Calculated properties

When Ru2Ba3O7 (space group I4/mmm) (double counting: following, kelvin: 600) is calculated with r2SCAN+DMFT at 600 K, paramagnetic, the gap in the paramagnetic DMFT spectral function is 0.0 eV.
When MnCuSr3O6 (space group C2/c) (double counting: following, kelvin: 600) is calculated with PBEsol+DMFT at 600 K, paramagnetic, the gap in the paramagnetic DMFT spectral function is 2.2 eV, the largest long-lived local moment along one axis in paramagnetic DMFT is 2.98 Bohr magnetons and the maximum root-mean-square z component of the instantaneous local moment in DMFT is 3.18 Bohr magnetons.